Crystal, Symmetry, Functional, V/N [Å3/atom]
Ta4V4Pd, Cm, r2SCAN meta-GGA, 15.6